Calculated properties

According to r²SCAN, tetragonal Sr3Mg2Zn [P4/mmm] has an absorption of a small sphere in water (400 to 700 nm) of 36 μm²/μm³ and an absorption of a small sphere in water (700 to 1350 nm) of 8.8 μm²/μm³.